tetragonal Ba<sub>2</sub>MgAg<sub>3</sub>In<sub>4</sub> [#115] / r²SCAN / states at the Fermi level per eV per atom of its element (Ba 5d): 0.76 / states at the Fermi level per eV per atom of its element (Ag 4d): 0.064 / states at the Fermi level per eV per atom of its element (In 5s): 0.050 / states at the Fermi level per eV per atom of its element (In 5p): 0.91
VRu3P2 [Pmc21] / r²SCAN / states at the Fermi level per eV per atom of its element (V 3d): 0.34 / states at the Fermi level per eV per atom of its element (Ru 4d): 0.36 / states at the Fermi level per eV per atom of its element (P 3p): 0.036